First-principles data

B-doped wurtzite GaN with B on 16.7% of cation sites, (0001) film at +2% biaxial strain, one quasi-random Ga40B8N48 cell, uniform polarization reversal through the layered hexagonal structure by LDA (remark: the same calculation in r2SCAN+rVV10 missed its lab check; real films switch at far lower fields) => intrinsic coercive field from the path's steepest slope (forward) 39.2 MV/cm, intrinsic coercive field from the path's steepest slope (backward) 37.3 MV/cm
wurtzite ZnO with uncompensated vacancies on 4.17% of the O sites, stress-free, Zn48O46 cell, uniform polarization reversal through the layered hexagonal structure by LDA (remark: the same calculation in r2SCAN+rVV10 missed its lab check; real films switch at far lower fields) => intrinsic coercive field from the path's steepest slope (forward) 20.4 MV/cm, intrinsic coercive field from the path's steepest slope (backward) 20.7 MV/cm
polar orthorhombic (Pca21) ZrO2 with uncompensated vacancies on 1.56% of the O sites, stress-free, Zr32O63 cell, uniform polarization reversal with the polar and spacer layers swapping roles by LDA (remark: the same calculation in r2SCAN+rVV10 missed its lab check; real films switch at far lower fields) => intrinsic coercive field from the path's steepest slope (forward) 10.9 MV/cm, intrinsic coercive field from the path's steepest slope (backward) 9.1 MV/cm
cadmium-doped ZrO2 in the polar Pca2_1 phase, Cd on 3.12% of cation sites with compensating V_O on 1.56% of O sites, stress-free, one quasi-random Zr31CdO63 cell, uniform polarization reversal through the tetragonal structure by PBEsol (remark: the same calculation in r2SCAN+rVV10 missed its lab check; real films switch at far lower fields) => intrinsic coercive field from the path's steepest slope (forward) 8.6 MV/cm, intrinsic coercive field from the path's steepest slope (backward) 6.9 MV/cm
polar orthorhombic (Pca21) Hf0.5Zr0.5O2 with Ce on 6.25% of the cation sites, stress-free, one quasi-random Hf15Zr15Ce2O64 cell, uniform polarization reversal with the polar and spacer layers swapping roles by r2SCAN+rVV10 (remark: this method missed its lab check; another path to the same state is lower; real films switch at far lower fields) => intrinsic coercive field from the path's steepest slope (forward) 15.7 MV/cm, intrinsic coercive field from the path's steepest slope (backward) 15.7 MV/cm
aluminum-doped ZrO2 in the polar Pca2_1 phase, Al on 6.25% of cation sites with compensating V_O on 1.56% of O sites, (111) film at -1% biaxial strain, one quasi-random Zr30Al2O63 cell, uniform polarization reversal with the polar and spacer layers swapping roles by r2SCAN+rVV10 (remark: this method missed its lab check; the polar phase is strongly distorted; real films switch at far lower fields) => intrinsic coercive field from the path's steepest slope (forward) 4.6 MV/cm, intrinsic coercive field from the path's steepest slope (backward) 2.2 MV/cm
ferroelectric Pca21-phase Hf0.75Zr0.25O2 with uncompensated V_O (4.69% of O sites), stress-free, one quasi-random Hf24Zr8O61 cell, uniform polarization reversal with oxygen crossing the cation planes, through Pbcm by PBEsol (remark: the same calculation in r2SCAN+rVV10 missed its lab check; real films switch at far lower fields) => intrinsic coercive field from the path's steepest slope (forward) 15.3 MV/cm, intrinsic coercive field from the path's steepest slope (backward) 14.1 MV/cm
polar orthorhombic (Pca21) ZrO2 with Al on 12.5% of the cation sites and F on 6.25% of the anion sites, stress-free, one quasi-random Zr28Al4O60F4 cell, uniform polarization reversal through the tetragonal structure by PBEsol (remark: the same calculation in r2SCAN+rVV10 missed its lab check; the polar phase is strongly distorted; a more distorted form of the stress-free polar phase is lower; real films switch at far lower fields) => intrinsic coercive field from the path's steepest slope (forward) 21.0 MV/cm, intrinsic coercive field from the path's steepest slope (backward) 6.9 MV/cm
HfO2 in the polar orthorhombic Pca2_1 structure with W replacing 6.25% of the cations and 3.12% of the cation sites left empty for charge compensation, stress-free, one quasi-random Hf29W2O64 cell, uniform polarization reversal with the polar and spacer layers swapping roles by LDA (remark: the same calculation in r2SCAN+rVV10 missed its lab check; real films switch at far lower fields) => intrinsic coercive field from the path's steepest slope (forward) 18.5 MV/cm, intrinsic coercive field from the path's steepest slope (backward) 17.9 MV/cm
wurtzite Al0.75Sc0.25N with Ga on 16.7% of the cation sites, (0001) film at -1% biaxial strain, one quasi-random Al28Sc12Ga8N48 cell, uniform polarization reversal through the layered hexagonal structure by r2SCAN (remark: the same calculation in r2SCAN+rVV10 missed its lab check; real films switch at far lower fields) => intrinsic coercive field from the path's steepest slope (forward) 32.9 MV/cm, intrinsic coercive field from the path's steepest slope (backward) 32.8 MV/cm
polar orthorhombic (Pca21) HfO2 with Nb on 12.5% of the cation sites and N on 6.25% of the anion sites, stress-free, one quasi-random Hf28Nb4O60N4 cell, uniform polarization reversal with oxygen crossing the cation planes, through Pbcm by PBEsol (remark: the same calculation in r2SCAN+rVV10 missed its lab check; real films switch at far lower fields) => intrinsic coercive field from the path's steepest slope (forward) 17.7 MV/cm, intrinsic coercive field from the path's steepest slope (backward) 17.1 MV/cm
magnesium-doped Hf0.5Zr0.5O2 in the polar Pca2_1 phase, Mg on 3.12% of cation sites with compensating V_O on 1.56% of O sites, (001) film at +2% biaxial strain, one quasi-random Zr16Hf15MgO63 cell, uniform polarization reversal with the polar and spacer layers swapping roles by r2SCAN (remark: the same calculation in r2SCAN+rVV10 missed its lab check; real films switch at far lower fields) => intrinsic coercive field from the path's steepest slope (forward) 35.6 MV/cm, intrinsic coercive field from the path's steepest slope (backward) 25.3 MV/cm